Computed values

(101) surface of α-cristobalite SiO2 with 4.9 Q³ silanols per nm², reaction O-SiH2I* + NH2 → O-SiHI* + NH3 (hydrogen abstraction by a radical; following O-H* + SiH2I2 → O-SiH2I* + HI; the grafted Si is bonded to one O of the surface), calculated in a cell of 1.63 square nanometers | HSE06-D3(BJ)//r2SCAN+rVV10 with a ωB97M-V cluster correction (remark: not checked against measurements; depends by tenths of an eV on whether the radical is hydrogen-bonded; depends on whether the radical takes a hydrogen bond) | reaction barrier with respect to the adsorbed initial state: 0.24 eV | energy of the transition state with respect to the infinitely separated reactants: -0.34 eV | back-reaction barrier from the surface-bound products: 1.18 eV | overall energy barrier including desorption (largest rise from any state to a subsequent one): 0.65 eV